Calculated properties

crystal; space group; method; result
rubidium sodium manganese fluoride Rb2NaMnF6; I4/mmm; r2SCAN + SOC; orbital moments (spins along a, Mn) -0.004 μB
Ni-Pd-Pt compound Ni6Pd5Pt; Immm; r2SCAN + SOC; "orbital moments (spins along b, Pt) 0.159 μB; orbital moments (spins along c, Pt) 0.143 μB"
Mo-Fe-Pt compound MoFe2Pt9; P4/mmm; r2SCAN + SOC; "orbital moments (spins along c, Mo) 0.026 μB; orbital moments (spins along c, Fe) 0.057 μB; orbital moments (spins along a, Mo) 0.017 μB; orbital moments (spins along a, Fe) 0.073 μB"
CrMn2Pd9; P4/mmm; r2SCAN + SOC; "orbital moments (spins along c, Cr) 0.009 μB; orbital moments (spins along c, Mn) 0.016 μB; orbital moments (spins along a, Cr) 0.014 μB; orbital moments (spins along a, Mn) 0.016 μB"
Mn-Ag-Au compound MnAg3Au4; I4/mmm; r2SCAN + SOC; "orbital moments (spins along c, Mn) 0.008 μB; orbital moments (spins along a, Mn) -0.002 μB"
strontium iron rhodium oxide SrFeRhO6; P312; r2SCAN + SOC; "orbital moments (spins along c, Fe) 0.014 μB; orbital moments (spins along c, Rh) 0.008 μB; orbital moments (spins along [110], Fe) 0.002 μB"
Ti2CrPt2CuAl2; P-4m2; r2SCAN + SOC; "orbital moments (spins along c, Ti) -0.005 μB; orbital moments (spins along c, Cr) 0.018 μB; orbital moments (spins along a, Cr) 0.015 μB"
V-Fe-Rh compound VFe2Rh; P4/mmm; r2SCAN + SOC; "orbital moments (spins along c, Fe) 0.059 μB; orbital moments (spins along c, Rh) 0.041 μB; orbital moments (spins along a, Fe) 0.059 μB; orbital moments (spins along a, Rh) 0.036 μB"
sodium cobalt chromium sulfide Na3CoCr3S8; R-3m; r2SCAN + SOC; "orbital moments (spins along c, Cr) -0.019 μB; orbital moments (spins along a, Cr) -0.018 μB"
Fe-Co-Ni compound FeCo15Ni4; P4/mmm; r2SCAN + SOC; "orbital moments (spins along c, Fe) 0.053 μB; orbital moments (spins along a, Fe) 0.057 μB"
Ni-Pt-Zn compound NiPt9Zn2; P4/mmm; r2SCAN + SOC; "orbital moments (spins along c, Ni) 0.040 μB; orbital moments (spins along a, Ni) 0.048 μB"
Ni-Pt-Al compound Ni2PtAl; I-4m2; r2SCAN + SOC; "orbital moments (spins along c, Al) -0.002 μB; orbital moments (spins along a, Al) -0.002 μB"